formula & symmetry & theory & heat of formation [eV atom⁻¹] \\
\hline
NaBa$_{2}$TlI$_{6}$ & R3, rhombohedral & PET-MAD-S 1.6 (machine-learned potential) & -1.81 \\
LiYSe$_{2}$ & P4/mmm, tetragonal & RPA@r2SCAN & -1.88 \\
VWCN & Pmn21 & DFT (PBEsol) & -0.71 \\
Y2ZrN3 & I4/mmm & N12 & -1.59 \\